Calculated properties

Q: What does r²SCAN give for Mg<sub>2</sub>Y<sub>13</sub> [C2/m, no. 12]?
A: The mean energy of a set of vacancies is 1.68 eV.

Task: estimate the r2SCAN+rVV10 result for Cd<sub>15</sub>Hg<sub>8</sub>NbS<sub>8</sub>Se<sub>16</sub> [P1, no. 1].
Answer: shear modulus 13 GPa and Young's modulus 36 GPa